Calculated properties

A-lanthanum oxide, substitutional Si impurity at the La site next to a substitutional Y impurity at the La site (SiLa–YLa), charge 0, spin 1/2, about Cs symmetry, nucleus: La with 7 O at 2.35 to 2.75 Å, 6.64 Å from the atom with the most spin, mean of 2 alike / PBEsol on HSE06 geometries (remark: this charge is never the stable one) / ∫(ρ↑ − ρ↓) dV over the atom's Voronoi cell: 0.005 electrons
bare Ir(111) substrate, ordered monolayer of the phosphonic acid C6H6F9O3P (R-PO(OH)2 → RPO3H* + ½ H2, R = 1H,1H,2H,2H-perfluorohexyl), 1-molecule cell, 2.24 molecules/nm² / rev-vdW-DF2 (remark: this kind of calculation missed its lab check; such tilts were far too large) / chain tilt angle from the surface normal: 55 deg